Computed values

Formula, Symmetry, Case, Functional, Remark, "Shortest Au–P bond length, q = 0 [Å]", Gold displacement from the lattice site in the 0 charge state [Å]
InAl3P4, P-43m, "Au on Al's site, an ordered alloy", r2SCAN, this charge state isn't settled, 2.44, 0.04